| compound | symmetry | system | theory | remark | net magnetization [μB/atom] |
|---|---|---|---|---|---|
| Fe$_{3}$B$_{4}$ | Immm | (010) surface plane, 5.9 Å thick | HSE06 | - | 0.88 |
| Ni$_{4}$Co$_{8}$Pd$_{3}$Pt | P3m1 | - | HSE12s | - | 1.31 |
| TaCo$_{6}$Al | P4/mmm | - | optPBE-vdW | - | 0.19 |
| ZrMnRh$_{2}$ | Fm$\bar{3}$m | - | r2SCAN | - | 1.21 |
| MoO$_{2}$ | - | (111)-oriented film, thickness ≈ 8 Å | PBEsol+SOC | doubtful | 0.42 |
| PuRu | Pm$\bar{3}$m | - | PBEsol | doubtful | 2.12 |
| Fe$_{4}$ZnGa | C2/m | - | PBEsol | - | 1.46 |
| CrAsTe | Pca21 | - | TPSS | - | 1.00 |